Calculated properties

Task: estimate the r2SCAN result for Ni4Nb9Si in I4/mcm.
Answer: states at the Fermi level per eV per atom of its element (Nb 4d) 0.95, states at the Fermi level per eV per atom of its element (Ni 3d) 0.79 and states at the Fermi level per eV per atom of its element (Si 3p) 0.075

Task: estimate the r2SCAN result for PtRhSb2 in P-3m1.
Answer: states at the Fermi level per eV per atom of its element (Rh 4d) 0.52, states at the Fermi level per eV per atom of its element (Pt 5d) 0.29, states at the Fermi level per eV per atom of its element (Sb 5s) 0.064 and states at the Fermi level per eV per atom of its element (Sb 5p) 0.37